Formula  Case  Theory  Result
gas-phase oxidative addition RhCp(CO) + H2O → RhHCp(OH)(CO)  -  ωB97X-D3(BJ)  net charge on the Rh atom in reactant 1 by Hirshfeld partitioning 0.22 e; length of the reacting O–H bond in the second reactant 0.96 Å; Mayer bond order (MBO) of the reactive O–H bond in the second reactant 1.00; O Hirshfeld charge (reactant 2) -0.33 e
the gas-phase oxidative addition Rh(C2H4)(acac) + CH3CH2I → Rh(C2H4)(C2H5)(acac)I  acac: acetylacetonate  ωB97X-D3(BJ)  net charge on the Rh atom in reactant 1 by Hirshfeld partitioning 0.33 e; length of the reacting C–I bond in the second reactant 2.13 Å; Mayer bond order (MBO) of the reactive C–I bond in the second reactant 1.03; net atomic charge of the reacting C in reactant 2 by Hirshfeld partitioning -0.08 e
gas-phase oxidative addition Rh(C2H4)Cp + SiH2Cl2 → Rh(SiH2Cl)(C2H4)CpCl  -  ωB97X-D3(BJ)  net charge on the Rh atom in reactant 1 by Hirshfeld partitioning 0.31 e; length of the reacting Si–Cl bond in the second reactant 2.04 Å; Mayer bond order (MBO) of the reactive Si–Cl bond in the second reactant 1.18; Si Hirshfeld charge (reactant 2) 0.35 e
the gas-phase oxidative addition Rh(C2H4)Cp + H2O → RhH(C2H4)Cp(OH)  -  ωB97X-D3(BJ)  net charge on the Rh atom in reactant 1 by Hirshfeld partitioning 0.31 e; length of the reacting O–H bond in the second reactant 0.96 Å; Mayer bond order (MBO) of the reactive O–H bond in the second reactant 1.00; O Hirshfeld charge (reactant 2) -0.33 e